DFT results

## ferroelectric orthorhombic hafnia, C substituting for O, O sublattice position coordinated by 4 Hf atoms, mean separation 2.18 Å, total spin magnetization 1 μB (charge state +3), 0 μB (charge state +2)
hybrid DFT (HSE06) results
remark: it has rearranged away from the named sites; such energies were too low in their lab check
E_em for electron capture at q = +3 (vertical, if radiative): 2.01 eV
Franck-Condon photoionization energy for electron release from charge +2: 4.38 eV
vertical emission energy for recombination of a valence band hole with the defect in charge state +2: 1.71 eV
Franck-Condon photoionization energy for hole release from charge +3: 4.08 eV